First-principles data

[DFT-PBEsol] Sc₄ZrCu₅(101) surface in P4/mmm, 12.6 Å thick film: density of states within about 0.2 eV of the Fermi energy = 1.013 states/eV per atom
[DFT-PBEsol] Y2CuAl3 in P3m1: density of states within about 0.2 eV of the Fermi energy = 0.488 states/eV per atom, arithmetic mean of the Voigt and Reuss shear moduli = 54.66 GPa, aggregate Young's modulus Y (VRH) = 133.3 GPa, C11 = 161.1 GPa, C12 = 55.92 GPa, C13 = 50.23 GPa
[DFT-r2SCAN] Ta₂Ni₃Zn(101̄0) surface in P6₃/mmc, 4.2 Å thick film: density of states within about 0.2 eV of the Fermi energy = 0.935 states/eV per atom
[rVV10] HfTiTe₄ in P2/m, isolated sheet, 2L: density of states within about 0.2 eV of the Fermi energy = 0.341 states/eV per atom
[DFT-r2SCAN] MnIr₄(110) surface in I4/m, 8.5 Å thick film (remark: not the ground state): density of states within about 0.2 eV of the Fermi energy = 0.848 states/eV per atom, spin polarisation of the electronic states near the Fermi level = 9.81 %, largest local spin magnetic moment μ_spin = 3.697 μ_B
[HSE12s] NbGe, film with its surfaces parallel to the (001) planes, ca. 10 Å thick: density of states within about 0.2 eV of the Fermi energy = 0.342 states/eV per atom
[DFT-r2SCAN] BaRh₂Sb(101̄0) surface in R3̄m, 3.9 Å thick film (remark: doubtful: the average over energy may be far from the value at the Fermi level itself, and can even change the other way): density of states within about 0.2 eV of the Fermi energy = 0.462 states/eV per atom
[DFT (LDA)] ScZrCoSi₂(010) surface in C2/m, 7.7 Å thick film: density of states within about 0.2 eV of the Fermi energy = 0.903 states/eV per atom
[SOGGA] Nb₅Ir₄Pd(101) surface in P4/mmm, 8.4 Å thick film: density of states within about 0.2 eV of the Fermi energy = 0.873 states/eV per atom
[DFT-r2SCAN] Y₂Cu₂Ga(010) surface in C2/c, 5.4 Å thick film: density of states within about 0.2 eV of the Fermi energy = 0.889 states/eV per atom
[DFT (LDA)] Ti₂Cr(101) surface in I4/mmm, 5.8 Å thick film: density of states within about 0.2 eV of the Fermi energy = 1.479 states/eV per atom
[DFT-HSE06] Mg6CuZn in I4/mmm, (100) surface, 4.4 Å film: density of states within about 0.2 eV of the Fermi energy = 0.429 states/eV per atom
[DFT-r2SCAN] Ba₂Ga₃Si(112̄0) surface in P6̄m2, 4.3 Å thick film: density of states within about 0.2 eV of the Fermi energy = 0.725 states/eV per atom
[BLYP] WNiAl(100) surface in Cmmm, 8.1 Å thick film: density of states within about 0.2 eV of the Fermi energy = 0.878 states/eV per atom
[DFT-HSE06] YNi₂Sb₂(100) surface in P4/nmm, 4.4 Å thick film: density of states within about 0.2 eV of the Fermi energy = 0.394 states/eV per atom
[DFT-r2SCAN] Sc₃Zr₂Co₂, film with its surfaces parallel to the (001) planes, ~15 Å thick, indexed on the ordered crystal's axes, outermost Sc replaced by Lu: density of states within about 0.2 eV of the Fermi energy = 1.200 states/eV per atom